tetragonal TiO<sub>2</sub> (titanium(IV) oxide) [P4<sub>2</sub>/mnm, #136], rutile-type structure, in shear on (010) along [001], other stresses relaxed | r2SCAN (remark: past the first instability in r2SCAN) | strain energy (at 38.5% shear strain) 504.5 meV/atom
WS2 [P63/mmc], 2H polytype, in tension along [2-1-10], other stresses relaxed | r2SCAN+rVV10 | strain energy (at 1% tensile strain) 1.3 meV/atom | strain energy (at 2.5% tensile strain) 7.9 meV/atom | strain energy (at 5% tensile strain) 29.6 meV/atom | strain energy (at 7.5% tensile strain) 62.2 meV/atom | strain energy (at 10% tensile strain) 103.1 meV/atom | strain energy (at 12.5% tensile strain) 150.1 meV/atom
tetragonal TiAl (titanium monoaluminide) [P4/mmm, #123], L10 structure, in tension along [101], other stresses relaxed | r2SCAN (remark: run without spin, though a magnetic state lies lower at the highest stress) | strain energy (at 13.8% tensile strain) 122.6 meV/atom | strain energy (at 15% tensile strain) 139.2 meV/atom | strain energy (at 17.5% tensile strain) 170.1 meV/atom
rhombohedral GeTe (germanium(II) telluride) [R3m, #160], polar rhombohedral structure, in uniaxial strain normal to (0001), lateral lattice held | r2SCAN | strain energy (at 15% tensile strain) 32.4 meV/atom | strain energy (at 18% tensile strain) 41.6 meV/atom | strain energy (at 21% tensile strain) 50.6 meV/atom | strain energy (at 24% tensile strain) 59.5 meV/atom
Ru (elemental ruthenium) [P6<sub>3</sub>/mmc, #194], ordered alloy with palladium at a site fraction x = 1/16 on the ruthenium sublattice, neutral Ru15Pd cell of symmetry P-6m2, in tension along [0001], other stresses relaxed | r2SCAN (remark: run without spin, though a magnetic state lies lower at the highest stress) | strain energy (at 12.5% tensile strain) 255.0 meV/atom | strain energy (at 15% tensile strain) 326.4 meV/atom | strain energy (at 17.5% tensile strain) 396.4 meV/atom
cubic Ni<sub>3</sub>Si (trinickel silicide) [Pm-3m, #221], L12 structure, in tension along [111], other stresses relaxed | r2SCAN (remark: past the first instability in r2SCAN) | strain energy (at 25% tensile strain) 393.7 meV/atom | strain energy (at 27.5% tensile strain) 444.3 meV/atom
trigonal SiO<sub>2</sub> (silicon(IV) oxide) [P3<sub>1</sub>21, #152], α-quartz structure, in tension along [2-1-10], other stresses relaxed | r2SCAN (remark: past the first instability in r2SCAN) | strain energy (at 27.5% tensile strain) 338.4 meV/atom
cubic Y<sub>2</sub>O<sub>3</sub> (yttrium sesquioxide) [Ia-3, #206], bixbyite-type structure, in tension along [100], other stresses relaxed | r2SCAN | strain energy (at 15% tensile strain) 173.8 meV/atom | strain energy (at 17.5% tensile strain) 238.3 meV/atom